DFT results

According to DD-RSH-CAM, a neutral Lu vacancy (site 1 of 2) in Lu2ScAlO6 (R3) (40-atom cell) has a calculated largest spacing between adjacent energy levels near the Fermi level of 4.500 eV, a calculated energy separation between the highest filled and lowest empty states of 1.739 eV, a total spin moment ms of the cell of 3 μB and a maximum atom-resolved spin moment of 0.752 μB. At the DFT (PBEsol) level, tetragonal PtCeSi(100) surface (I4₁md, No. 109) (10.2 Å thick) shows a γ_surf of 1.61 J/m2. At the DFT (PBEsol) level, neutral carbon at an interstitial site in trigonal Sn₂Al₃CoSc₃ (P31m, No. 157) (27-site supercell) shows a density of states within about 0.4 eV of the Fermi energy of 0.451 states/eV per atom. At the HISS level, rhombohedral Al₂In₂BAs₅ (R3m, No. 160) shows a calculated bandgap energy of 0.24 eV. At the vdW-DF-cx level, a neutral oxygen vacancy defect in trigonal PtRbO₆I (P312, No. 149) (27-site supercell) shows a calculated energy separation between the highest filled and lowest empty states of 0.840 eV. At the r2SCAN meta-GGA level, YTaO4 (I41md) shows an average electron effective mass of 1.04 m₀. According to r2SCAN meta-GGA, orthorhombic PdCaO₃ (Cmcm, No. 63) has an elastic-constant Debye temperature TD of 561.5 K. At the r2SCAN meta-GGA level, ScHfRhCo (F-43m) shows a lattice parameter a of 6.409 Å. According to HSE06 hybrid DFT, orthorhombic Al₃NiY(001) surface (Pnma, No. 62) (15.8 Å thick) (remark: doubtful: it includes the strain energy of another functional's geometry) has a γ_surf of 1.77 J/m2. According to revTPSS, orthorhombic W₂B₃ (Imm2, No. 44) has a density of states within about 0.4 eV of the Fermi energy of 0.268 states/eV per atom. At the r2SCAN meta-GGA level, the (101) surface of TiNi3Zn2 (P4/mmm) (10.5 Å film) shows an average distance from each atom to its closest neighbor of 2.458 Å, a slab thickness between the outermost nuclei of 9.598 Å and a shortest nearest-neighbor distance of 2.385 Å. At the DFT (PBEsol) level, a carbon atom occupying a nitrogen lattice site (site 1 of 3) in hexagonal W₅VN₆ (P6̄m2, No. 187) (1 out of 24) shows a substitution energy of -0.31 eV. At the MACE-MPA-0 (machine-learned potential) level, neutral hydrogen at an interstitial site in monoclinic In₅P₂As₂Sb (Cm, No. 8) (30-atom supercell, referenced to the pure elements) shows a formation enthalpy of 0.91 eV. According to rVV10, hexagonal Co₂AsTe₂ (P6₃/mmc, No. 194) has a B0 of 61 GPa. According to r2SCAN meta-GGA, LaSmN2 (P4/mmm) (remark: doubtful: the cells may be in different spin or electronic states, so their differences needn't come from the stated change) has a density of states within about 0.4 eV of the Fermi energy of 0.612 states/eV per atom and a mixing enthalpy with respect to Fm3̄m SmN and Fm3̄m LaN of -29.28 meV atom⁻¹. According to DFT (PBEsol), tetragonal GaMnGe(001) surface (I4/mmm, No. 139) (5.7 Å thick) has an average distance from each atom to its closest neighbor of 2.601 Å, a slab thickness between the outermost nuclei of 3.698 Å and a shortest nearest-neighbor distance of 2.562 Å.